Simulation summary

r²SCAN + spin-orbit coupling run on CsRb₂MnBr₅ in I4/mcm, No. 140 finished: orbital moments (spins along c, Mn) = 0.012 μB, orbital moments (spins along a, Mn) = 0.014 μB